Computed values

amorphous SiO₂ surface with an OH density of 4.1 nm⁻², bis(ethylcyclopentadienyl)ruthenium adsorbed on a full inhibitor layer of trimethoxy(phenyl)silane (bound by SiPh(OMe)3 + H* → SiC8H11O2* + CH4O; 2.1 per nm²), 1.45 nm² supercell, gas pressure 10 Pa | transition-state theory on HSE06-D3(BJ)//r2SCAN+rVV10 (remark: not checked against measurements; one patch of a glass that a learned potential made; the slab has a lower form; with estimated vibrations) | lg θeq for molecular adsorption at 250 °C, with no reactions considered -7.8